Simulation summary

HSE gives the Ba-Ca-Al compound Ba2CaAl in P4/mmm, #123 (fixed Sr2CaAl cell) a calculated energy gap of 0.00 eV.
r²SCAN gives MgZn2Te3 in P-4m2 a calculated energy gap of 2.05 eV.